Simulation summary

compound  case  theory  remark  result
H2* + Cl* → HCl* + H* on Ru(0001) (6.9 Cl/nm² precoverage)  1.02 nm² surface supercell  harmonic transition-state theory on RPBE//rev-vdW-DF2  -  log10 of the forward reaction rate per site in s⁻¹ at unit coverages and 200 °C -1.5; log10 of the forward reaction rate per site in s⁻¹ at unit coverages and 300 °C 0.3; log10 of the forward reaction rate per site in s⁻¹ at unit coverages and 400 °C 1.6
H2* → 2 H* on Al/Ir-terminated IrAl(110)  -  harmonic transition-state theory on rev-vdW-DF2  this method missed its lab check on barriers; it probably has a faster way to split; the saddle is mainly another motion than the bond's breaking  lg(k_fwd/s⁻¹) at 200 °C 10.2; lg(k_fwd/s⁻¹) at 300 °C 10.4; lg(k_fwd/s⁻¹) at 400 °C 10.5; common logarithm of the rate constant of the back reaction in s⁻¹ per site, at 300 °C and unit coverages 2.1; log10 of the probability of reaction per surface impingement from the gas at 300 °C -1.2
reaction Ni(CH2CHCH2)(Cp)* → Ni(CH2CHCH)(Cp)* + H* on Si-terminated NiSi2(111)  -  harmonic transition-state theory on rev-vdW-DF2  this method missed its lab check on barriers  lg(k_fwd/s⁻¹) at 200 °C 0.6; lg(k_fwd/s⁻¹) at 300 °C 2.8; lg(k_fwd/s⁻¹) at 400 °C 4.3; common logarithm of the rate constant of the back reaction in s⁻¹ per site, at 300 °C and unit coverages -1.5; log10 of the probability of reaction per surface impingement from the gas at 300 °C -0.9
reaction Mo(CH2CHCH2)Cp(CO)2* + H* → MoCp(CO)2* + CH3CHCH2* on Mo(110)  -  harmonic transition-state theory on r2SCAN+rVV10//rev-vdW-DF2  the same calculation in rev-vdW-DF2 missed its lab check on barriers; only an estimate, as no saddle converged  log10 of the forward reaction rate per site in s⁻¹ at unit coverages and 200 °C -4.2; log10 of the forward reaction rate per site in s⁻¹ at unit coverages and 300 °C -0.9; log10 of the forward reaction rate per site in s⁻¹ at unit coverages and 400 °C 1.4; common logarithm of the rate constant of the back reaction in s⁻¹ per site, at 300 °C and unit coverages -6.9